{"compound": "clean (110) surface of tantalum", "system": "surface Ta atom (bonded to 10 Ta, and to Cl of the adsorbate; 0.1 Å above the adsorbate-free surface's top heavy atom; one of 3 alike) beside the adsorbed product of the step SiH2Cl2 → SiH2Cl* + Cl*, adsorbed at an areal density of 0.81/nm²", "method": "RPBE ΔSCF on r2SCAN+rVV10 geometries", "remark": "its lab check passed, but had no case like this; the product may have lower forms", "Ta 4f7/2 core-level binding energy relative to EF (calibrated against one experimental peak) [eV]": 22.09, "ΔEB(Ta 4f7/2) relative to the substrate line [eV]": 0.52}
{"compound": "bare θ-TaN(0001), ending in Ta", "system": "surface Ta atom (bonded to 3 N, and to N and Si of the adsorbate; 0.1 Å above the adsorbate-free surface's top heavy atom) beside reacted SiMe2(NMe2)2 (split into C4H12NSi (on Ta) and C2H6N (on Ta)), adsorbed at an areal density of 1.12/nm²", "method": "PBEsol ΔSCF on r2SCAN+rVV10 geometries", "remark": "its lab check passed, but had no case like this; the surface is metastable, as it has a lower form; its calibration, in a metal, may not carry over; other products may be lower", "Ta 4f7/2 core-level binding energy relative to EF (calibrated against one experimental peak) [eV]": 22.75}